Computed values

With ωB97M-V/SMD//B3LYP-D4, we obtain for the second intermediate (Int2) for HF2⁻ attack on Si(OSiH3)2F-OSiH3 (a cluster representing SiO2) leading to Si–O bond rupture in water (3 further explicit waters, etchant at 1 mol/L, associative path; at this point: adduct) a Si-O Wiberg bond order (bond to the leaving group) of 0.37, an intrinsic atomic orbital charge on the central Si of 1.92 e and an intrinsic atomic orbital charge on the leaving O of -0.84 e.